First-principles data

| formula | space group | system | method | remark | surface formation energy [J/m^2] | experiment |
|---|---|---|---|---|---|---|
| (110)-oriented half-Heusler YNiBi surface | - | 6.8 Å film | MACE-MPA-0+D3(BJ) (machine-learned potential) | - | 1.43 | - |
| LaTaO4 | I-4m2 | (100) surface, 6.0 Å film | DFT-PBE | - | 0.62 | - |
| (11-20)-oriented trigonal La₃YO₆ surface | P3m1, trigonal | 7.7 Å film | SevenNet-0+D3(BJ) (machine-learned potential) | - | 1.22 | - |
| Ta2Se | P4/nmm | (100) surface, 8.4 Å film | DFT-r2SCAN | doubtful: it includes the strain energy of another functional's geometry | 2.03 | - |
| (11-20)-oriented hexagonal Be₂YN₂Br surface | P-6m2, hexagonal | 7.8 Å film | DFT-r2SCAN | doubtful: it includes the strain energy of another functional's geometry | -0.03 | - |
| (100)-oriented orthorhombic ZrNiGe₂ surface | Pmn2₁, orthorhombic | 3.9 Å film | RPBE | - | 1.06 | - |
| (11-20)-oriented rhombohedral ordered CsBr₀.₅Cl₀.₅ surface | R-3m, rhombohedral | 10.0 Å film | LAK | doubtful: it includes the strain energy of another functional's geometry | 0.24 | - |
| (110)-oriented c-BN surface | - | 6.4 Å film | DFT-PBEsol | doubtful: it includes the strain energy of another functional's geometry | 3.16 | - |
| Ca2Sn | Pnma | (001) surface, 4.8 Å film | optB88-vdW | doubtful: it includes the strain energy of another functional's geometry | 0.88 | - |
| (11-20)-oriented CuPt-ordered Al₀.₅Ga₀.₅As surface | - | 12.2 Å film | DFT-PBE | - | 0.65 | - |
| (11-20)-oriented rhombohedral SnPbSi₆ surface | R3m, rhombohedral | 4.1 Å film | MACE-MPA-0 (machine-learned potential) | - | 0.57 | - |
| stishovite (SiO₂) | - | (100)-oriented surface, 10.5 Å film | WC | doubtful: it includes the strain energy of another functional's geometry | 1.44 | SiO2 (amorphous): mean surface energy = 0.26 J/m² (296 K, total surface energy (enthalpy), heat of solution) |
| CuGaAl | F-43m | (110) surface, 10.1 Å film | PET-OMat-S (machine-learned potential) | - | 1.06 | - |
| (100)-oriented tetragonal ordered Cd₀.₂Zn₀.₈Te surface | I-4m2, tetragonal | 6.6 Å film | PET-OMAD-S (machine-learned potential) | - | 0.32 | - |
| (100)-oriented tetragonal ordered AlAs₀.₅Sb₀.₅ surface | P-4m2, tetragonal | 10.6 Å film | PET-MAD-S 1.6 (machine-learned potential) | - | 0.71 | - |
| (010)-oriented FeB-type ZrSi surface | - | 9.5 Å film | DFT-PBE | - | 1.78 | - |
| (001)-oriented rock salt CdS surface | Fm-3m, cubic | 10.8 Å film | vdW-DF2 | - | 0.43 | - |
| (010)-oriented orthorhombic Ga₂AlN₃ surface | Immm, orthorhombic | 8.3 Å film | LAK | doubtful: it includes the strain energy of another functional's geometry | 1.02 | - |
| (11-20)-oriented hexagonal FeCo₂ surface | P-6m2, hexagonal | 3.7 Å film | EAM (force field) | - | 2.14 | - |
| half-Heusler LiCdAs | F-43m | (110) surface, 8.9 Å film | DFT-PBEsol | doubtful: it includes the strain energy of another functional's geometry | 0.64 | - |
| (010)-oriented monoclinic ordered PtGe₀.₅Si₀.₅ surface | P2₁/m, monoclinic | 7.3 Å film | DFT-PBEsol | - | 1.52 | - |
| PtNiGa2 | P4/mmm | (110) surface, 4.2 Å film | DFT-PBE | doubtful: it includes the strain energy of another functional's geometry | 0.72 | - |
| (110)-oriented tetragonal VMnN surface | I4₁md, tetragonal | 4.2 Å film | DFT-PBE | doubtful | 2.15 | - |
| (11-20)-oriented rhombohedral GaAlO₃ surface | R-3, rhombohedral | 4.9 Å film | DFT-PBEsol | - | 1.72 | - |
| FeB-type TiSi | Pnma | (010) surface, 9.1 Å film | DFT-PBEsol | - | 2.18 | - |
| (10-10)-oriented hexagonal BaTaS₃ surface | P6₃/mmc, hexagonal | 17.6 Å film | PET-OMat-S (machine-learned potential) | - | 0.16 | - |
| Ba2AgSb | Fm-3m | (110) surface, 8.7 Å film | DFT-PBE | doubtful: it includes the strain energy of another functional's geometry | 0.41 | - |
| (010)-oriented orthorhombic Ba₂PdO₃ surface | Immm, orthorhombic | 8.3 Å film | PET-OMat-S (machine-learned potential) | - | 0.79 | - |
| ZrWSi | Ima2 | (010) surface, 6.2 Å film | DFT-PBEsol | - | 3.01 | - |
| altaite (PbTe) | - | (001)-oriented surface, 9.8 Å film | RPBE | doubtful: it includes the strain energy of another functional's geometry | 0.12 | - |
| (11-20)-oriented rhombohedral BiAs surface | R3m, rhombohedral | 4.2 Å film | DFT-PBE | doubtful: it includes the strain energy of another functional's geometry | 0.23 | - |
| Bi2O2Se | I4/mmm | (101) surface, 11.1 Å film | PET-OMAD-S (machine-learned potential) | - | 0.51 | - |